Calculated properties

Task: estimate the HSE12s result for Y2FeZnC (P4/mmm).
Answer: lowest optical phonon at the zone centre (negative if imaginary) 77.73 cm⁻¹

Q: What does PBEsol give for φ-AgIn2 (I4/mcm) (ε_biax = -3% in the (001) plane, all other strains zero)?
A: The lowest optical phonon at the zone centre (negative if imaginary) is 55.83 cm⁻¹.

Task: estimate the HSE06+D3 result for ordered In0.5Ga0.5Se0.5Te0.5 (P3m1) (ε_biax = -1.5% in the (0001) plane, all other strains zero).
Answer: lowest optical phonon at the zone centre (negative if imaginary) 12.47 cm⁻¹

Q: What does PET-MAD-S 1.6 (machine-learned potential) give for Cu3Sn (Pm-3m)?
A: The lowest optical phonon at the zone centre (negative if imaginary) is 112.2 cm⁻¹.

Q: What does r²SCAN give for Sr2TaNO3 (Cmcm)?
A: The lowest optical phonon at the zone centre (negative if imaginary) is -62.16 cm⁻¹, the mean electronic relative permittivity is 5.049 and the long-wavelength refractive index (mean over directions) is 2.247.

Task: estimate the HSE06 result for ZnSbAs (P3m1) (constrained to the HgSbAs lattice).
Answer: lowest optical phonon at the zone centre (negative if imaginary) 29.34 cm⁻¹

Task: estimate the MACE-MPA-0 (machine-learned potential) result for bismuth vanadate (I4_1/a) (constrained to the InVO4 lattice).
Answer: lowest optical phonon at the zone centre (negative if imaginary) 48.94 cm⁻¹

Q: What does Stillinger-Weber (force field) give for ordered Hg0.8Zn0.2Se0.4Te0.6 (R3m) (-2% equibiaxial strain in (11-20))?
A: The lowest optical phonon at the zone centre (negative if imaginary) is 23.63 cm⁻¹.